Compound & Symmetry & System & Method & Remark & Result \\
\hline
Ra$_{2}$TeF$_{2}$ & I4/mmm & Sb$_{\mathrm{Te}}$ center, substituted fraction x = 1/5 & BEEF-vdW & - & net spin magnetic moment per cell 0.999 μ_B \\
HfCo$_{3}$Al$_{2}$ & P$\bar{3}$m1 & Ir$_{\mathrm{Co}}$ center (next to 4 Al and 4 Hf), substituted fraction x = 1/18 & r2SCAN & doubtful: the cell isn't fully relaxed & near-Fermi-level density of states (DOS, window half-width ≈ 0.4 eV) 0.368 states/eV per atom; spin polarization near E$_{F}$ 48.65 %; net spin magnetic moment per cell 7.118 μ_B; largest local magnetic moment (spin contribution) 0.989 μ_B \\
BaRhPdBi$_{2}$ & P2$_{1}$/m & - & HSE06 & - & calculated E$_{g}$ 0.00 eV \\
Pt$_{8}$Ge & I4/mmm & - & PBEsol & - & atomic volume 15.0 Å3/atom \\
Ga$_{2}$TeSe$_{4}$ & I4/m & - & PBEsol+D3(BJ) & - & electron band mass 0.18 m₀ \\
Ta$_{2}$WMo & P4mm & - & PET-OMAD-S (machine-learned potential) & - & lowest optical-branch frequency at the BZ center (negative for an imaginary mode) 109.6 cm⁻¹ \\
FeCoGaSi & F$\bar{4}$3m & - & r2SCAN & - & near-Fermi-level density of states (DOS, window half-width ≈ 0.4 eV) 0.570 states/eV per atom \\
Ba$_{2}$MgCu$_{3}$Sb$_{4}$ & C222 & Au$_{\mathrm{Cu}}$ center (4-fold site), substituted fraction x = 1/9 & BEEF-vdW & - & near-Fermi-level density of states (DOS, window half-width ≈ 0.4 eV) 0.173 states/eV per atom \\